- α-cristobalite SiO2(101) surface with 4.9 single silanol groups per nm², band of the O-H stretch of OH bonded to Hf (the highest in wavenumber of 3 such; one mode per cell) at the reacting site before the step Hf-O-H* + Hf(NMe2)4 → Hf-O-Hf(NMe2)3* + HNMe2 (earlier: HfCl4 binds at O-H and loses Cl as HCl, then H2O replaces the grafted group's Cl with OH, releasing HCl (three times)), cell area 1.6 nm²: PBEsol mean length of the stretching bonds 0.964 Å
- HfO2 (amorphous, F coverage 6.7 nm⁻²), band of the Hf-F stretch of F bonded to two Hf (3 modes per cell), cell area 1.2 nm²: rev-vdW-DF2 (remark: one small patch, and a learned potential made the glass) mean length of the stretching bonds 2.094 Å
- a-InGaZnO4 (6.9 OH/nm²), band of the C-N stretch of NH bonded to C and Si (mixed with the rock of CH3 bonded to C; Si-N stretch of NH bonded to C and Si; one mode per cell) at the reacting site before the step O-SiH2(NHtBu)* + H2O → O-SiH2(OH)* + tBuNH2 (earlier: SiH2(NHtBu)2 binds at O-H and loses NHtBu as tBuNH2), cell area 1.2 nm²: PBEsol (remark: one small patch, and a learned potential made the glass) mean length of the stretching bonds 1.483 Å